Computed values

When the H₂O adsorbate on the Mo(110) slab with a pre-existing adlayer of 2.3 Cp rings/nm² (1.75 nm² of surface per periodic cell) is calculated with rev-vdW-DF2 (remark: this method missed its lab check on clean surfaces), the binding energy to the surface (negative if bound) is -0.59 eV.